{"formula": "P42/nmc-phase ZrO₂ whose cation sites are 6.25% Tm and whose O sites are 1.56% vacant, the vacancies compensating the dopant", "case": "stress-free, one quasi-random Zr30Tm2O63 cell", "xc": "r2SCAN+rVV10", "remark": "this method missed its lab check", "tr(ε^S)/3 (static, relative)": 40.8, "ε_min^S (static, smallest principal value)": 20.6, "second-largest principal static permittivity at constant strain": 50.4, "maximum principal value of the clamped static dielectric tensor (constant strain)": 51.3}
{"formula": "ScF₃(100) slab at its fivefold-coordinated site", "case": "reaction Sc* + en(g) → Sc(en)* (en = ethylenediamine) at a top Sc atom (originally bonded to 5 F), 1.62 nm² cell", "xc": "ωB97M-V//r2SCAN+rVV10", "remark": "not checked against measurements; includes a rearrangement of the surface", "reaction energy ΔE for taking up the ligand [eV]": -2.55}
{"formula": "surface reaction Al(CH₃)₃(ads) → Al(CH₃)₂(ads) + CH₃(ads) on Al/Ir-terminated IrAl(110) with preadsorbed Ir at a coverage of 15.6 nm⁻²", "case": "1.02 nm² cell", "xc": "RPBE//rev-vdW-DF2", "remark": "no saddle, as the path falls straight to the products; a reactant or product has no intact minimum", "barrier along the proposed path, relative to the gas-phase reactant [eV]": -1.47}
{"formula": "amorphous gallium-zinc oxide (1:5 Ga:Zn)", "case": "O atom (bonded to 4 Zn; 3.01 Å from the defect) at interstitial H (charge -1; as H on metal; nearest metals Zn at 1.6 Å, Zn at 1.7 Å, Zn at 3.1 Å, Zn at 3.5 Å and Ga at 3.5 Å)", "xc": "LAK on r2SCAN geometries", "remark": "such values missed their lab check; a learned potential made the glass; usually not the lowest form at this charge; includes a lasting rearrangement of the glass", "¹⁷O quadrupolar coupling constant C_Q [MHz]": 2.13}
{"formula": "Ga₂O₃ in the amorphous phase", "case": "O atom (bonded to 3 Ga; 2.63 Å from the defect) at an O vacancy (charge +2; the missing O was bonded to 3 Ga; nearest metals Ga at 2.3 Å, Ga at 2.3 Å, Ga at 2.5 Å, Ga at 3.1 Å and Ga at 3.1 Å)", "xc": "HSE06 on r2SCAN geometries", "remark": "such values missed their lab check; a learned potential made the glass", "¹⁷O quadrupolar coupling constant C_Q [MHz]": 5.85}
{"formula": "amorphous In-Ga-Zn oxide (In:Ga:Zn = 1:1:4)", "case": "O atom (bonded to 1 In and 3 Zn; 2.76 Å from the defect) at an O vacancy (charge 0; the missing O was bonded to 1 In and 3 Zn; nearest metals Zn at 1.5 Å, Zn at 1.6 Å, Zn at 1.6 Å, In at 2.4 Å and Zn at 3.6 Å)", "xc": "LAK on r2SCAN geometries", "remark": "such values missed their lab check; a learned potential made the glass", "¹⁷O quadrupolar coupling constant C_Q [MHz]": 3.87}
{"formula": "α-cristobalite SiO₂(101) surface with 4.9 single silanol groups per nm²", "case": "band of the O-H stretch of hydrogen-bonded OH bonded to Hf (mixed with the O-H stretch of weakly hydrogen-bonded OH bonded to Si; one mode per cell) at the reacting site after the step O-HfBr3* + H2O → O-HfBr2(OH)* + HBr (earlier: HfBr4 binds at O-H and loses Br as HBr), 1.6 nm² cell", "xc": "r2SCAN+rVV10", "remark": "such values missed their lab check in r2SCAN+rVV10; the product may have lower forms", "harmonic wavenumber [1/cm]": 3640, "harmonic frequency with H replaced by D [1/cm]": 2654}
{"formula": "amorphous SiOCN with 11% H (modelled as Si40O40N18C10H14)", "case": "reaction Si-C + CH3OH → Si-OCH3 + H-C of one molecule with one Si-C bond, at one 1.84 Å bond picked as typical, with the attacked Si bonded to 1 O and 3 C, and the leaving C to 2 H and 2 Si at angles of 105°, 109° and 114° to the bond, in the product", "xc": "r2SCAN+rVV10", "remark": "the glass is a bond-switching model", "distance between the attacked Si and the leaving C [Å]": 3.30, "Si(attacked)–O(molecule) distance [Å]": 1.63, "O(molecule)–H(transferred) distance [Å]": 2.33, "d(C_leaving–H_transferred) [Å]": 1.09}
{"formula": "amorphous In-Ga-Zn oxide (In:Ga:Zn = 3:1:1)", "case": "In atom (with a share of the trapped electrons; neighbours O at 2.12, 2.19, 2.21, 2.27 and 2.34 Å; nearest metal In at 2.93 Å; 2.08 Å from the defect) at an O vacancy (charge 0; the missing O was bonded to 3 In and 1 Zn; nearest metals In at 2.0 Å, In at 2.1 Å, Zn at 2.5 Å, In at 2.7 Å and Zn at 2.9 Å)", "xc": "DFT-r2SCAN", "remark": "a learned potential made the glass; it may ionize in a larger cell", "ns(defect) − ns(no defect) within the same atom's sphere": 0.07}
{"formula": "dissociation of adsorbed Al(CH₂CHCH₂) into adsorbed Al and adsorbed CH₂CHCH₂ on Al-terminated Ni₂Al₃(101̄1)", "xc": "harmonic transition-state theory on r2SCAN+rVV10//rev-vdW-DF2", "remark": "the same calculation in rev-vdW-DF2 missed its lab check on barriers", "log10 of the forward rate constant in s⁻¹ at 200 °C": 3.8, "log10 of the forward rate constant in s⁻¹ at 300 °C": 5.3, "log10 of the forward rate constant in s⁻¹ at 400 °C": 6.4, "common logarithm of the rate constant of the back reaction in s⁻¹ per site, at 300 °C and unit coverages": -0.1}
{"formula": "Zn₄SeS₃", "sg": "P4̄3m", "case": "C substituting for Se, an ordered alloy", "xc": "DFT-HSE06", "r_min(C–S), charge state q = +4 [Å]": 1.67, "C dopant offset from the lattice site at q = +4 [Å]": 2.40, "r_min(C–S), charge state q = +3 [Å]": 1.77, "C dopant offset from the lattice site at q = +3 [Å]": 2.32, "r_min(C–S), charge state q = +2 [Å]": 1.70, "C dopant offset from the lattice site at q = +2 [Å]": 1.23}
{"formula": "amorphous Ga-Zn oxide (Ga:Zn = 2:1)", "case": "O atom (bonded to 3 Ga; 2.60 Å from the defect) at an O vacancy with one H 3.0 Å away (charge -1; as H on metal; the missing O was bonded to 2 Ga and 2 Zn; the metals nearest to the vacant site are Ga at 1.1 Å, Ga at 1.7 Å, Zn at 2.5 Å, Ga at 3.2 Å and Zn at 3.4 Å)", "xc": "DFT-r2SCAN", "remark": "not checked against measurements; a learned potential made the glass; metals trap two of the electrons; includes a lasting rearrangement of the glass; without the cell's charged background, about 0.2 eV higher per unit of positive charge; with the core hole its sign may differ", "initial-state chemical shift of the O 1s binding energy from its mean in the defect-free film [eV]": 0.07, "defect-induced initial-state shift in the O 1s binding energy of the same atom [eV]": -0.35}
{"formula": "amorphous indium-zinc oxide (2:1 In:Zn)", "case": "O atom (bonded to 3 In; to 4 In without the defect; 2.44 Å from the defect) at interstitial H (charge -1; as a hydroxyl; nearest metals In at 2.4 Å, In at 2.5 Å, In at 2.6 Å, Zn at 2.6 Å and In at 2.9 Å)", "xc": "LAK on r2SCAN geometries", "remark": "such values missed their lab check; a learned potential made the glass; the structure isn't a minimum in HSE06; it may ionize in a larger cell; metals trap two of the electrons, and in HSE06 such forms are almost never as stable as charge +1; includes a lasting rearrangement of the glass", "¹⁷O quadrupolar coupling constant C_Q [MHz]": 4.30}
{"formula": "amorphous indium gallium zinc oxide with an atomic ratio of In:Ga:Zn = 3:2:1", "case": "Ga atom (bonded to 4 O; to 5 O without the defect; 3.28 Å from the defect) at interstitial H (charge -1; as a hydroxyl; nearest metals Zn at 2.2 Å, Zn at 2.4 Å, Zn at 2.5 Å, In at 3.0 Å and In at 3.1 Å)", "xc": "DFT-r2SCAN", "remark": "not checked against measurements; a learned potential made the glass; the structure isn't a minimum in HSE06; it may ionize in a larger cell; metals trap two of the electrons, and in HSE06 such forms are almost never as stable as charge +1; without the cell's charged background, about 0.2 eV higher per unit of positive charge; with the core hole its sign may differ", "initial-state chemical shift of the Ga 1s binding energy from its mean in the defect-free film [eV]": 0.01, "defect-induced initial-state shift in the Ga 1s binding energy of the same atom [eV]": -0.03}
{"formula": "gaseous SiCl3(StBu)", "case": "name: (tert-butanethiolato)trichlorosilane", "xc": "binary-encounter-Bethe (BEB) theory on G0W0 levels//ωB97X-D3(BJ)", "remark": "not checked against measurements", "electron impact energy at maximum σ_ion [eV]": 69}
{"formula": "metal-insulator-metal stack (monoclinic HfO₂(010), W(110) electrodes, O excess of 5.6 atoms/nm²)", "case": "W atom (bonded to 10 W at 2.59 to 3.18 Å, 1 Si at 2.68 Å and 1 Hf at 3.34 Å; bonded to the added Si; in the electrode's outer plane) at Si on Hf's site (2.0 Å into the monoclinic HfO2(010) from the electrode's outer plane) in a stack", "xc": "r2SCAN ΔSCF", "remark": "atoms' shifts narrowly missed their lab check; one small model of the interface; includes a wider rearrangement of the stack", "W 4f binding energy shift with respect to the same atom without the defect [eV]": -0.58}